DFT results

## polar orthorhombic hafnium oxide in Pca2_1, Mg_Hf-V_O, charge -1, spin 1/2, on the O site with 3 Hf at a mean 2.10 Å, about C1 symmetry, nucleus: Hf with 7 O at 2.04 to 2.27 Å, 3.52 Å from the atom with the most spin
PBEsol on HSE06 geometries results
remark: hardly checked against measurements for such a metal; the electron may be partly the host's own; the orbital term is left out, and may be large; the isotropic part lacks core polarization
isotropic component of the ¹⁷⁷Hf hyperfine tensor: 25.6 MHz
axial part (A∥ − A_iso)/2 of the ¹⁷⁷Hf hyperfine tensor: 0.59 MHz